| crystal | symmetry | theory | magnetic anisotropy energy density K in PBEsol with self-consistent spin-orbit coupling [MJ/m³] | E_MCA per magnetic atom (self-consistent PBEsol+SOC) [meV] |
|---|---|---|---|---|
| FeIrGa | Pnma | PBEsol with spin-orbit coupling, self-consistent | 3.41 | 0.861 |